## intermetallic UNi5 [F-43m, cubic], +1.5% biaxial strain in the (111) plane
DFT (PBEsol) results
energy relative to the unstrained cell: 5.912 meV/atom
mean in-plane stress, positive in tension: 4.992 GPa

## copper germanium selenide [Cc, monoclinic], +3.6% shear strain between [100] and [010]
DFT (r2SCAN) results
energy relative to the unstrained cell: 2.990 meV/atom
shear stress: 1.217 GPa

## sodium hydrosulfide [P21/m, monoclinic]
hybrid DFT (HSE06) results
bulk modulus: 21 GPa

## cadmium cobalt oxide CdCoO2 [P4/nmm, tetragonal]
hybrid DFT (HSE06) results
remark: not the ground state
density of states within about 0.2 eV of the Fermi level: 0.185 states/eV per atom
spin polarisation near the Fermi level: -94.09 %
largest spin moment on one atom: 2.584 μB

## AlGa2PTe3 [Cm, monoclinic]
DFT (PBEsol) results
lowest optical phonon at the zone centre (negative if imaginary): 32.91 cm⁻¹

## intermetallic Mg4PdCu3 [P4/mmm, tetragonal]
LAK results
density of states within about 0.2 eV of the Fermi level: 0.300 states/eV per atom

## HgMg2S2Te [Imm2, orthorhombic]
MACE-MPA-0 (machine-learned potential) results
shear modulus (Hill average): 14.32 GPa
Young's modulus (Hill average): 38.58 GPa
Poisson's ratio (Hill average): 0.347
longitudinal speed of sound in a polycrystal: 3.731 km/s
transverse speed of sound in a polycrystal: 1.804 km/s
elastic Debye temperature: 199.4 K

## intermetallic MgZrPd2 [P4/mmm, tetragonal]
HSE03 results
volume: 17.8 Å³ per atom